DFT results

Compound & Symmetry & System & Theory & Result \\
\hline
rhombohedral ordered Mg$_{0.25}$Hg$_{0.75}$S$_{0.5}$Se$_{0.5}$ & R3m & - & HSE06 & calculated smallest valence-to-conduction band gap at the same k-point 0.455 eV; hole conductivity effective mass (directional harmonic mean) 0.158 m0 \\
orthorhombic MgSeO$_{4}$ & Cmcm & - & r2SCAN+D3(BJ) & calculated smallest valence-to-conduction band gap at the same k-point 4.022 eV \\
CaMg2CdO4 & Cmmm & +1.5% biaxial strain in the (001) plane & HSE06 & calculated smallest valence-to-conduction band gap at the same k-point 4.295 eV \\
monoclinic K$_{2}$CaSn$_{2}$S$_{4}$ & C2/m & +3.6% (100) biaxial strain & optB88-vdW & calculated smallest valence-to-conduction band gap at the same k-point 1.150 eV \\